Simulation summary

NiRhRu (I4mm, #107); LDA (VWN); near-Fermi-level density of states (DOS, window half-width ≈ 0.2 eV): 1.371 states/eV per atom; ⟨vF⟩: 3.408 10⁵ m/s